O vacancy capturing one H in amorphous In-Sc-O (In:Sc = 5:1) / HISS (remark: a learned potential made the glass; not checked against measurements; leaves out levels buried in the valence band; some of its traps are shallow in r2SCAN, and may ionise in a larger cell) / σ_sites of the occupied KS defect level, charge -1: 0.38 eV
missing oxygen atom in amorphous Sn-Zn oxide with an Sn-to-Zn atomic ratio of 2:1 / HISS (remark: a learned potential made the glass; leaves out levels buried in the valence band; some of its traps are shallow in r2SCAN, and may ionise in a larger cell) / σ_sites of the occupied KS defect level, charge 0: 0.56 eV
O vacancy in amorphous In2O3 (in cells of 150 atoms) / HISS (remark: a learned potential made the glass; leaves out levels buried in the valence band; some of its traps are shallow in r2SCAN, and may ionise in a larger cell) / σ_sites of the occupied KS defect level, charge 0: 0.44 eV